Computed values

Task: estimate the HSE06 result for an In atom (bonded to 1 H at 2.11 Å and 3 As at 2.56 to 2.58 Å; bonded to the added H; 8.0 Å into the In0.5Ga0.5As from the interface) at interstitial H (charge +1; 9.0 Å into the In0.5Ga0.5As from the interface) in a stack of Al2O3 on the As-terminated In0.5Ga0.5As(001) surface (remark: one small model of the interface; the alloy is an ordered stand-in).
Answer: ground-state IAO charge of In 0.35 e

Q: What does HSE06 give for an In atom (bonded to 4 O at 2.03 to 2.12 Å; 4.8 Å from the defect's centre; 5.6 Å into the amorphous InGaZnO4 from the other interface) at an O vacancy with added 2 H (charge +4; 5.5 Å into the amorphous InGaZnO4 from the interface) in a stack of non-crystalline HfO2 layer over a non-crystalline InGaZnO4 underlayer (remark: one small model of the interface; includes a wider rearrangement of the stack; atoms move off their sites; the passivant doesn't stay bonded at the defect)?
A: The ground-state IAO charge of In is 1.21 e.